Calculated properties

crystal  case  theory  remark  ΔEf w.r.t. 0.75 BaTiO₃ + 0.25 SrZrO₃ (both perovskite) [meV per formula unit]
perovskite (BaTiO₃)_8 containing 2 Ba-site Sr and 2 Ti-site Zr  1 SQS cell, stress = 0  PBEsol  not checked against measurements  21.6